Zr2VC3 (Immm)
functional: DFT (r2SCAN)
density of states within about 0.2 eV of the Fermi level: 0.354 states/eV per atom
Drude plasma energy (mean over directions): 4.369 eV
resistivity times mean free path, ρλ (mean over directions): 12.90 10⁻¹⁶ Ω m²

ZrTiTe4 (P2/m), +1.8% shear strain between [010] and [100]
functional: DFT (LDA)
remark: doubtful
density of states within about 0.2 eV of the Fermi level: 0.347 states/eV per atom

ordered Nb0.5Ta0.5C (R-3m)
functional: DFT-PBEsol
density of states within about 0.2 eV of the Fermi level: 0.338 states/eV per atom
mean Fermi velocity: 7.488 10⁵ m/s
Drude plasma energy (mean over directions): 7.223 eV
Drude plasma energy (in the basal plane): 7.418 eV
Drude plasma energy (along c): 6.817 eV
resistivity times mean free path, ρλ (mean over directions): 7.903 10⁻¹⁶ Ω m²

MoVW2 (F-43m)
functional: hybrid DFT (HSE06)
density of states within about 0.2 eV of the Fermi level: 0.337 states/eV per atom
mean Fermi velocity: 8.385 10⁵ m/s